DFT results

At the LDA level, Hf$_{0.5}$Zr$_{0.5}$O$_{2}$ (polar orthorhombic Pca2₁) doped with Zn on 3.12% of the cation sublattice and charge-balanced by vacancies on 1.56% of O sites ((001) film, 0% biaxial strain, Zr$_{16}$Hf$_{15}$ZnO$_{63}$ SQS cell, single domain, axis 1 = long axis, axis 3 ∥ P (fluorite reference)) (remark: not checked against measurements) shows a piezoelectric constant d33,f of a clamped film (along its normal) of -3.96 pm/V.

At the PBEsol level, Si-substituted wurtzite AlN (cation-site fraction 6.25%) with compensating cation vacancies (cation-site fraction 2.08%) ((0001)-oriented film at +2% biaxial strain, single Al$_{44}$Si$_{3}$N$_{48}$ special quasirandom structure, monodomain) (remark: the same calculation in r2SCAN+rVV10 missed its lab check) shows a piezoelectric constant d33,f of a clamped film (along its normal) of 7.08 pm/V.